[r2SCAN meta-GGA] MgNiGa4 [Cmcm]: shear modulus G = 34.9 GPa, modulus of elasticity = 92.2 GPa, Poisson ratio = 0.32, mass per unit volume = 6.24 g/cm3, K = 85.8 GPa, universal anisotropy factor AU = 1.1
[r2SCAN meta-GGA] Ni5Ga3Si2 [Cmcm]: ε2^inter(0.5 eV) = 48, ε2^inter(0.75 eV) = 36, ε2^inter(1 eV) = 31, ε2^inter(1.25 eV) = 23, ε2^inter(1.5 eV) = 16, ε2^inter(2 eV) = 12
[r2SCAN meta-GGA] Zr6Os7Ga16 [Fm-3m]: shear modulus G = 62.4 GPa, modulus of elasticity = 166 GPa, Poisson ratio = 0.33, mass per unit volume = 10.5 g/cm3, K = 166 GPa, universal anisotropy factor AU = 1.7
[r2SCAN meta-GGA] La3Ir2 [R-3]: formation energy per atom = -0.73 eV per atom
[r2SCAN meta-GGA] La2BiO5 [C2]: incompressibility = 93 GPa
[r2SCAN meta-GGA] YSc2AlN [P4/mmm] (remark: metallic, and in good metals electrons carry most of the heat): ratio of bulk to shear moduli (K/G) = 1.28, longitudinal speed of sound = 7.45 km/s, transverse sound velocity = 4.61 km/s, Debye sound velocity vD = 5.08 km/s, TD = 570 K, amorphous limit of the lattice thermal conductivity = 1.3 W/m-K
[r2SCAN meta-GGA] SrCu2GaAl [Imm2]: perceptual lightness L* = 85, color coordinate a* = 0.00, CIELAB b* = 6, CIE 1976 a,b chroma = 6
[r2SCAN meta-GGA] Ti2CoPd9 [P4/mmm]: ρλ figure of merit along the worst transport axis = 38.7 ×10⁻¹⁶ Ω m²
[r2SCAN+rVV10] Tl2BiGaO4 [Pmn21]: E above hull = 76 meV per atom, cohesive energy = 3.99 eV per atom, mass per unit volume = 8.25 g/cm3, DFT+SOC formation energy = -1.198 eV per atom
[r2SCAN meta-GGA] Nb2NiP [P21/m]: first-neighbor distance r(Ni–P) = 2.19 Å, first-neighbor distance r(Nb–P) = 2.58 Å
[r2SCAN meta-GGA] BaGaF5 [C2/c]: number of electrons in occupied 5p states per Ba atom = 5.9, occupied Ba 5p band centre relative to the VBM = -8.29 eV, number of electrons in occupied 4s states per Ga atom = 0.4, occupied Ga 4s band centre relative to the VBM = -4.57 eV, number of electrons in occupied 4p states per Ga atom = 0.6, occupied Ga 4p band centre relative to the VBM = -2.57 eV
[r2SCAN meta-GGA] ScRuAl [Pnma]: computed band gap = 0.00 eV